Computed values

With r2SCAN, we obtain for HfTi2Ru3 [P4/mmm] a CIE 1976 lightness of 80, a CIELAB a* (+ red, − green) of 2, a b* value of -2 and a C* (CIELAB color) of 3.